Within r2SCAN+rVV10, Pm-3m TbZn(100) on I-42m Cu2CdSnS4(001) (remark: this method failed a lab check: work of separation) is found to have a work of separation of 3.46 J/m². P-3m1 La2O2S(0001) on F-43m InP(111)A, fit 2 was studied in r2SCAN+rVV10, where its work of separation equals 1.32 J/m², its shortest distance across the interface equals 2.21 angstrom and its interface dipole (ID) equals -1.20 eV. cubic La(100) deposited on rhombohedral Al2O3(11-23) was studied in r2SCAN+rVV10 (remark: this method failed a lab check: work of separation), where its work of separation equals 2.14 J/m². Within r2SCAN+rVV10 with HSE06 band edges, Ca3Ti2O7(110) on an IrF3(01-12) substrate is found to have a valence-band offset (Ca3Ti2O7 minus IrF3) of -1.15 eV and a conduction-band offset (Ca3Ti2O7 minus IrF3) of -0.344 eV.